DFT results

With r2SCAN+rVV10, we obtain for a suspended 5-cation-layer-thick membrane cut parallel to the (011) plane of polar orthorhombic HfO₂ (Pmn2_1) (indexed on a 3.4 × 5.1 × 3.8 Å cell, with 2 × (O replaced by 2 F) on each face per 43 Å² cell, faces named by its polarization as cut) (remark: not checked against measurements; the film left that phase as it relaxed, and what it became depends on the search) an excess stress per surface in the direction of the 6.81 Å cell edge (positive values tensile) of 4.78 N/m, an excess in-plane normal force per unit width per face perpendicular to the 6.81 Å cell edge (positive in tension) of -1.70 N/m and an unsigned excess shear stress τ per film face along the cell's 6.81 Å side of 1.25 N/m.